DFT-r2SCAN gives cubic NaCl (Fm-3m, no. 225) ([110] tensile deformation with full transverse and shear relaxation) (remark: past the first instability in r2SCAN) a Na-Cl bond length (most elongated bond of this type) under a tensile strain of 22.5% of 3.078 Å, a Na-Cl bond length (most elongated bond of this type) under a tensile strain of 25% of 3.117 Å, a Na-Cl bond length (most elongated bond of this type) under a tensile strain of 25.6% of 3.128 Å, a Na-Cl bond length (most elongated bond of this type) under a tensile strain of 26.2% of 3.138 Å, a Na-Cl bond length (most elongated bond of this type) under a tensile strain of 27.5% of 3.159 Å and a Na-Cl bond length (most elongated bond of this type) under a tensile strain of 28.1% of 3.169 Å.